formula	system	functional	remark	dissociation energy for release of a free H atom, defect charge q = 0 in both initial and final states [eV]	hydrogen binding energy referenced to the isolated atom in the n-type limit (Fermi energy at the CBM of 4H-SiC, positive if favorable) [eV]
O vacancy with added H near the interface of SiO2 on the polar faces of 4H-SiC (model 3)	0.8 Å from interface 1 on the amorphous SiO2 side, Si-face (0001) 4H-SiC/SiO2 interface	r2SCAN	one site in one model; its depth differs with its charge; not checked against measurements	1.51	1.64